With r²SCAN, we obtain for interstitial Au diffusion in cubic gallium phosphide (path: the lowest for long-range travel, charge +1) (remark: a rival form or path lies close; not checked against measurements) a migration barrier at a hydrostatic volumetric strain of -1.5% of 0.504 eV, a migration barrier at a hydrostatic volumetric strain of +1.5% of 0.515 eV, an Em at -2% biaxial (001) in-plane strain, most favourable orientation of 0.530 eV, an Em at +2% biaxial (001) in-plane strain, most favourable orientation of 0.526 eV, a migration energy at -1% strain under uniaxial stress along [110], most favorable orientation of 0.493 eV and a migration energy at +1% strain under uniaxial stress along [110], most favorable orientation of 0.492 eV. Calculations on interstitial Mn diffusion in bixbyite yttrium oxide (path: the lowest for long-range travel, charge +2) with r²SCAN (remark: a rival form or path lies close; the supercell may bias an open shell's anisotropy; not checked against measurements) yield a migration barrier at a hydrostatic volumetric strain of -1.5% of 0.659 eV, a migration barrier at a hydrostatic volumetric strain of +1.5% of 0.683 eV, an Em at -2% biaxial (001) in-plane strain, most favourable orientation of 0.581 eV, an Em at +2% biaxial (001) in-plane strain, most favourable orientation of 0.585 eV, a migration energy at -1% strain under uniaxial stress along [110], most favorable orientation of 0.628 eV and a migration energy at +1% strain under uniaxial stress along [110], most favorable orientation of 0.639 eV.